Calculated properties

Crystal	System	Method	Remark	Result
oxygen vacancy near the SiO₂/Si(001) interface	z = 1.1 Å into amorphous SiO₂, with z = 0 at interface 1	HSE	one site in one model; a metastable level; this method missed its lab check	(+2/+1) charge transition level above the Si VBM 0.57 eV
the reaction Hf(NH)F* → HfNF* + H* on Hf/N-terminated HfN(100)	-	RPBE//rev-vdW-DF2	this method puts whole depositions too far uphill	ΔEr (each adsorbed species calculated separately) 0.32 eV